According to r²SCAN+rVV10, pyrite-type RuSe<sub>2</sub> has an incompressibility of 155 GPa. According to r²SCAN, DyAg5Al7 in Imm2, No. 44 has an incompressibility of 103 GPa. According to r²SCAN+rVV10, In4SbTe3 in I4/mmm has an incompressibility of 53 GPa. According to r²SCAN, TaNi6Ga in P4/mmm has an incompressibility of 222 GPa.